First-principles data

Formula	System	Method	Remark	Binding energy of occupied level 31, counted from the highest, with levels of like energy grouped [eV]
gaseous Pd(acac)2	name: bis(acetylacetonato)palladium	G0W0@ωB97X-D3(BJ)//ωB97X-D3(BJ)	not checked against measurements	31.4